Calculated properties

* Sc3RuRh2Ga3 (P-62m), (10-10) surface, 12.6 Å film: HSE06 hybrid DFT theoretical VBM–CBM gap 0.00 eV
* monoclinic NiB (No. 15): HSE06 hybrid DFT mean density of states in a window of roughly ±0.4 eV centred on EF 0.347 states/eV per atom
* Ba2TbSbO6 (#225), In substitutional on Tb, 1 of 4 replaced: DFT (PBEsol) net spin magnetization integrated over the cell 18.07 μ_B, highest spin moment of any atom 5.793 μ_B
* monoclinic GaCd2AgSe4 (No. 8): HSE06 hybrid DFT theoretical largest energy gap near the Fermi level 0.670 eV, theoretical ε(lowest unoccupied) − ε(highest occupied) 0.670 eV; vs measured: GaCd2AgSe4 (phase not stated): band gap 1.74 eV (77 K, approximate value)
* VSn4S5Se5 (P3m1), neutral Li interstitial, 45-atom cell, from the pure elements: rVV10 defect formation enthalpy ΔHf -1.80 eV
* VMo2S4 (P-1), Cr substituting for Mo, 1 in 8: DFT (PBEsol) (remark: doubtful: the cells may differ in a second way, such as a distortion that only some of them made, so their differences needn't come from the stated change) mean density of states in a window of roughly ±0.4 eV centred on EF 0.527 states/eV per atom, highest spin moment of any atom 1.385 μ_B
* Ni5Si (P-62m), (10-10) surface, 14.7 Å film: HSE06 hybrid DFT mean density of states in a window of roughly ±0.2 eV centred on EF 0.632 states/eV per atom
* hexagonal InCu6Ag (No. 187), point defect Mn_{Cu} (site 1 of 2), 1 in 18: HSE12 mean density of states in a window of roughly ±0.4 eV centred on EF 0.190 states/eV per atom, spin polarization ratio near the Fermi energy -4.46 %, net spin magnetization integrated over the cell 4.48 μ_B, highest spin moment of any atom 4.424 μ_B
* trigonal ordered Ge1.75Si0.25C (No. 156), point defect v_{C}^{×} (site 4 of 4), 36-atom cell: r2SCAN meta-GGA largest displacement magnitude among host-lattice atoms 0.249 Å
* orthorhombic Pd2PtHf (No. 63), (001)-oriented surface, 9.2 Å film: HSE06 hybrid DFT WF 4.87 eV
* wolframite-type TaScO4, (110)-oriented surface, 7.3 Å film: HSE06 hybrid DFT E_vac − E_CBM 2.65 eV
* VWGeSi3 (P4mm), Ga substituting for Ge, 1 in 4: SOGGA mean density of states in a window of roughly ±0.4 eV centred on EF 0.338 states/eV per atom
* monoclinic MnCaF6 (No. 12), (010)-oriented surface, 8.6 Å film: r2SCAN meta-GGA highest spin moment of any atom 2.549 μ_B
* Cu5Al11 (P4mm), Pt substituting for Cu (site 2 of 5), 10% Pt: HSE06 hybrid DFT mean density of states in a window of roughly ±0.4 eV centred on EF 0.290 states/eV per atom
* cubic TaTlRa2O6 (No. 225), (110)-oriented surface, 6.0 Å film: HSE06 hybrid DFT specific surface energy 1.03 J/m^2
* orthorhombic CdKCl3 (No. 74), point defect Ga_{Cd}, 1 in 6: SCAN+rVV10 (remark: doubtful: it includes the strain energy of another functional's geometry) energy of substitution 1.34 eV